According to HSE, MgScZr2 in P4mm (remark: doubtful: it includes the strain energy of another functional's geometry) has an energy of formation of 0.00 eV per atom.
At the HSE level, ZrV3B4 in Pmm2 (remark: doubtful: it includes the strain energy of another functional's geometry) shows an energy of formation of -0.85 eV per atom.